| compound | system | theory | remark | proportion of the conduction-band-edge state localised in layer 1 from the bottom [%] | proportion of the conduction-band-edge state localised in layer 2 from the bottom [%] | proportion of the conduction-band-edge state localised in layer 3 from the bottom [%] | proportion of the conduction-band-edge state localised in layer 4 from the bottom [%] |
|---|---|---|---|---|---|---|---|
| 4-layer stack of GaS in AbbA CaaC AccA CbbC stacking | stacking listed bottom to top, anions in uppercase | r²SCAN+rVV10 | not checked against measurements | 9 | 41 | 41 | 9 |